Computed values

r2SCAN meta-GGA predicts that the cesium lithium gallium bromide CsLiGa₂Br₆ (R3, No. 146) has an electronic permittivity by r2SCAN of 3.11.